AsCdInS [R3m]; r²SCAN+rVV10; volume 27 Å³/atom
Cd7Si8SbAs4P12 [P1]; r²SCANh; volume 22 Å³/atom
LaAg2Al3 [P6/mmm]; DFT-r2SCAN; volume 20 Å³/atom
C$_4$HfSc$_5$ [C2/m]; r²SCAN+rVV10; volume 15 Å³/atom
BrI$_6$Ta$_3$Te [Cm]; HSE06+D3; volume 29 Å³/atom
Hf$_3$LiN$_4$ [I4/mmm]; r²SCAN+rVV10; volume 11 Å³/atom
As$_2$NiRb$_2$ [Cmcm]; DFT-r2SCAN; volume 29 Å³/atom
Tb2Pd5Ge2 [P4/mmm]; DFT-r2SCAN; volume 18 Å³/atom